We ran HSE06 on r²SCAN geometries on an In atom (bonded to 6 O; 3.68 Å from the defect) at an O vacancy with one H 2.1 Å away (charge -1; as H on metal; the missing O was bonded to 3 In; the metals nearest to the vacant site are In at 1.6 Å, In at 1.8 Å, In at 2.1 Å, In at 3.6 Å and In at 3.8 Å) in In2O3 in the amorphous phase (remark: such values missed their lab check, which had only other elements; a learned potential made the glass; it may ionize in a larger cell; metals trap two of the electrons, and in HSE06 such forms are almost never as stable as charge +1) and found that its C_Q (e²qQ/h) of ¹¹⁵In is 169 MHz.
We ran HSE06 on r²SCAN geometries on an In atom (bonded to 5 O; to 6 O without the defect; 3.33 Å from the defect) at an O vacancy (charge +2; the missing O was bonded to 3 In; nearest metals In at 1.8 Å, In at 2.1 Å, In at 2.5 Å, In at 3.3 Å and Ga at 3.3 Å) in amorphous ternary oxide containing indium and gallium in a mole ratio of 2 to 1 (remark: such values missed their lab check, which had only other elements; a learned potential made the glass; includes a lasting rearrangement of the glass) and found that its C_Q (e²qQ/h) of ¹¹⁵In is -187 MHz.
When an In atom (bonded to 5 O; 2.47 Å from the defect) at interstitial H (charge -1; as H on metal; nearest metals In at 1.7 Å, In at 2.5 Å, In at 3.1 Å, In at 3.3 Å and In at 3.4 Å) in amorphous ternary oxide containing indium and zinc in a mole ratio of 5 to 1 is calculated with HSE06 on r²SCAN geometries (remark: such values missed their lab check, which had only other elements; a learned potential made the glass; usually not the lowest form at this charge; includes a lasting rearrangement of the glass), the C_Q (e²qQ/h) of ¹¹⁵In is -208 MHz.
We ran LAK on r²SCAN geometries on an In atom (bonded to 6 O; 2.86 Å from the defect) at an O vacancy with one H 2.0 Å away (charge -1; as H on metal; the missing O was bonded to 3 In and 1 Zn; the metals nearest to the vacant site are Zn at 1.5 Å, In at 2.0 Å, In at 2.3 Å, In at 2.8 Å and In at 3.0 Å) in amorphous ternary oxide containing indium and zinc in a mole ratio of 1 to 1 (remark: such values missed their lab check, which had only other elements; a learned potential made the glass; it may ionize in a larger cell; metals trap two of the electrons, and in HSE06 such forms are almost never as stable as charge +1) and found that its C_Q (e²qQ/h) of ¹¹⁵In is -165 MHz.
We ran r2SCAN on an In atom (with a share of the trapped electrons; neighbours O at 2.18, 2.18 and 2.45 Å; nearest metal Zn at 2.77 Å; 3.02 Å from the defect) at interstitial H (charge -1; as a hydroxyl; nearest metals Zn at 2.3 Å, Ga at 2.5 Å, In at 2.7 Å, In at 3.0 Å and Ga at 3.1 Å) in amorphous In-Ga-Zn-O (In:Ga:Zn = 2:3:1) (remark: such values missed their lab check, which had only other elements; a learned potential made the glass; it may ionize in a larger cell; metals trap two of the electrons, and in HSE06 such forms are almost never as stable as charge +1; includes a lasting rearrangement of the glass) and found that its C_Q (e²qQ/h) of ¹¹⁵In is 278 MHz and its η_Q is 0.59.
When an In atom (with a share of the trapped electrons; neighbours O at 2.27, 2.31 and 2.37 Å; nearest metal Zn at 3.00 Å; 2.82 Å from the defect) at interstitial H (charge -1; as a hydroxyl; nearest metals Ga at 2.3 Å, Zn at 2.4 Å, Zn at 2.5 Å, Zn at 2.6 Å and In at 2.6 Å) in amorphous InGaZnO4 generated with a cooling rate of 3 K/ps is calculated with r2SCAN (remark: such values missed their lab check, which had only other elements; a learned potential made the glass; it may ionize in a larger cell; metals trap two of the electrons, and in HSE06 such forms are almost never as stable as charge +1), the C_Q (e²qQ/h) of ¹¹⁵In is 183 MHz and the η_Q is 0.56.
We ran LAK on r²SCAN geometries on an In atom (bonded to 5 O; to 6 O without the defect; 3.86 Å from the defect) at an O vacancy holding one H (charge -1; as H on metal; the missing O was bonded to 4 In; nearest metals In at 2.1 Å, In at 2.1 Å, In at 2.5 Å, In at 2.6 Å and In at 2.8 Å) in amorphous In-Ga-Zn-O (In:Ga:Zn = 3:1:1) (remark: such values missed their lab check, which had only other elements; a learned potential made the glass; it may ionize in a larger cell; metals trap two of the electrons, and in HSE06 such forms are almost never as stable as charge +1; the sign means little, as η is near 1) and found that its C_Q (e²qQ/h) of ¹¹⁵In is -190 MHz.
When an In atom (with a share of the trapped electrons; neighbours O at 2.09, 2.12 and 2.16 Å; nearest metal Zn at 3.31 Å; 3.99 Å from the defect) at interstitial H (charge -1; as a hydroxyl; nearest metals Zn at 2.1 Å, Zn at 2.4 Å, In at 2.7 Å, In at 2.8 Å and In at 2.9 Å) in amorphous ternary oxide containing indium and zinc in a mole ratio of 2 to 1 is calculated with HSE06 on r²SCAN geometries (remark: such values missed their lab check, which had only other elements; a learned potential made the glass; it may ionize in a larger cell; metals trap two of the electrons, and in HSE06 such forms are almost never as stable as charge +1), the C_Q (e²qQ/h) of ¹¹⁵In is 162 MHz and the η_Q is 0.50.
When an In atom (bonded to 5 O; to 6 O without the defect; 2.83 Å from the defect) at interstitial H (charge -1; as a hydroxyl; nearest metals In at 2.5 Å, In at 2.6 Å, Ga at 2.6 Å, In at 2.6 Å and In at 2.8 Å) in amorphous In-Ga-Zn oxide (In:Ga:Zn = 3:2:1) is calculated with LAK on r²SCAN geometries (remark: such values missed their lab check, which had only other elements; a learned potential made the glass; it may ionize in a larger cell; metals trap two of the electrons, and in HSE06 such forms are almost never as stable as charge +1), the C_Q (e²qQ/h) of ¹¹⁵In is -127 MHz.
We ran LAK on r²SCAN geometries on an In atom (bonded to 5 O; 2.68 Å from the defect) at an O vacancy (charge 0; the missing O was bonded to 4 In; nearest metals In at 1.8 Å, In at 2.0 Å, In at 2.4 Å, In at 2.7 Å and In at 3.6 Å) in amorphous In-Ga-Zn-O (In:Ga:Zn = 4:1:1) (remark: such values missed their lab check, which had only other elements; a learned potential made the glass; it may ionize in a larger cell) and found that its C_Q (e²qQ/h) of ¹¹⁵In is 315 MHz.
When an In atom (bonded to 6 O; to 5 O without the defect; 3.90 Å from the defect) at an O vacancy with one H 3.3 Å away (charge -1; as H on metal; the missing O was bonded to 1 In and 2 Ga; the metals nearest to the vacant site are In at 1.5 Å, Ga at 1.7 Å, Ga at 2.7 Å, Ga at 3.5 Å and In at 3.7 Å) in amorphous In-Ga oxide (In:Ga = 1:1) is calculated with HSE06 on r²SCAN geometries (remark: such values missed their lab check, which had only other elements; a learned potential made the glass; metals trap two of the electrons, and in HSE06 such forms are almost never as stable as charge +1), the C_Q (e²qQ/h) of ¹¹⁵In is 254 MHz.
When an In atom (neighbours O at 2.09, 2.12, 2.12, 2.13, 2.25 and 2.46 Å; nearest metal In at 3.10 Å; 2.59 Å from the defect) at interstitial H (charge +1; as a hydroxyl; nearest metals In at 2.5 Å, In at 2.6 Å, In at 2.6 Å, In at 2.8 Å and In at 3.1 Å) in amorphous In-Ga-Zn oxide (In:Ga:Zn = 10:1:1) is calculated with HSE06 on r²SCAN geometries (remark: such values missed their lab check, which had only other elements; a learned potential made the glass; includes a lasting rearrangement of the glass), the C_Q (e²qQ/h) of ¹¹⁵In is 231 MHz and the η_Q is 0.26.
We ran LAK on r²SCAN geometries on an In atom (bonded to 5 O at 2.06 to 2.29 Å) in amorphous ternary oxide containing indium and zinc in a mole ratio of 1 to 2 (pristine, quenched model 4) (remark: such values missed their lab check, which had only other elements; a learned potential made the glass) and found that its C_Q (e²qQ/h) of ¹¹⁵In is -73 MHz.
When an In atom (bonded to 5 O; 3.17 Å from the defect) at an O vacancy holding two H (charge +2; as one H on metal and a hydroxyl; the missing O was bonded to 3 In and 1 Zn; nearest metals In at 2.2 Å, In at 2.4 Å, Zn at 2.5 Å, In at 3.1 Å and In at 3.2 Å) in amorphous In-Ga-Zn-O (In:Ga:Zn = 1:3:6) is calculated with LAK on r²SCAN geometries (remark: such values missed their lab check, which had only other elements; a learned potential made the glass), the C_Q (e²qQ/h) of ¹¹⁵In is -130 MHz.
When an In atom (bonded to 5 O; to 6 O without the defect; 2.05 Å from the defect) at an O vacancy (charge 0; the missing O was bonded to 2 In and 2 Zn; nearest metals Zn at 1.5 Å, In at 1.9 Å, In at 2.0 Å, Zn at 2.9 Å and Zn at 3.5 Å) in amorphous In-Ga-Zn oxide (In:Ga:Zn = 5:1:3) is calculated with HSE06 on r²SCAN geometries (remark: such values missed their lab check, which had only other elements; a learned potential made the glass; the structure isn't a minimum in HSE06), the C_Q (e²qQ/h) of ¹¹⁵In is -166 MHz.
We ran LAK on r²SCAN geometries on an In atom (bonded to 5 O at 2.05 to 2.19 Å) in amorphous In-Ga oxide (In:Ga = 1:2) (defect-free, quenched sample 3) (remark: such values missed their lab check, which had only other elements; a learned potential made the glass) and found that its C_Q (e²qQ/h) of ¹¹⁵In is 169 MHz.
When an In atom (bonded to 5 O and 1 H; to 5 O without the defect; 1.94 Å from the defect) at interstitial H (charge -1; as H on metal; nearest metals In at 1.8 Å, In at 1.9 Å, Ga at 2.8 Å, In at 3.1 Å and In at 3.4 Å) in amorphous ternary oxide containing indium and gallium in a mole ratio of 3 to 1 is calculated with HSE06 on r²SCAN geometries (remark: such values missed their lab check, which had only other elements; a learned potential made the glass; usually not the lowest form at this charge), the C_Q (e²qQ/h) of ¹¹⁵In is 144 MHz.
When an In atom (bonded to 5 O; to 6 O without the defect; 2.28 Å from the defect) at an O vacancy with one H 2.6 Å away (charge -1; as H on metal; the missing O was bonded to 3 In and 1 Zn; the metals nearest to the vacant site are In at 1.8 Å, Zn at 2.3 Å, In at 2.3 Å, In at 2.6 Å and Zn at 2.8 Å) in amorphous In-Ga-Zn-O (In:Ga:Zn = 2:1:3) is calculated with HSE06 on r²SCAN geometries (remark: such values missed their lab check, which had only other elements; a learned potential made the glass; it may ionize in a larger cell; metals trap two of the electrons, and in HSE06 such forms are almost never as stable as charge +1; the sign means little, as η is near 1), the C_Q (e²qQ/h) of ¹¹⁵In is 128 MHz.
When an In atom (bonded to 6 O; 3.12 Å from the defect) at an O vacancy with one H 3.6 Å away (charge -1; as H on metal; the missing O was bonded to 3 In and 1 Ga; the metals nearest to the vacant site are Zn at 1.5 Å, Ga at 1.6 Å, In at 2.5 Å, Zn at 2.8 Å and Zn at 3.5 Å) in amorphous In-Ga-Zn oxide (In:Ga:Zn = 3:1:2) is calculated with r2SCAN (remark: such values missed their lab check, which had only other elements; a learned potential made the glass; it may ionize in a larger cell; metals trap two of the electrons, and in HSE06 such forms are almost never as stable as charge +1), the C_Q (e²qQ/h) of ¹¹⁵In is 127 MHz and the η_Q is 0.73.
We ran LAK on r²SCAN geometries on an In atom (bonded to 5 O; 3.76 Å from the defect) at an O vacancy holding one H (charge -1; as H on metal; the missing O was bonded to 3 In and 1 Ga; nearest metals Ga at 1.8 Å, In at 2.2 Å, In at 2.4 Å, In at 2.5 Å and Ga at 3.4 Å) in amorphous In-Ga-Zn-O (In:Ga:Zn = 2:1:2) (remark: such values missed their lab check, which had only other elements; a learned potential made the glass; it may ionize in a larger cell; metals trap two of the electrons, and in HSE06 such forms are almost never as stable as charge +1) and found that its C_Q (e²qQ/h) of ¹¹⁵In is -198 MHz.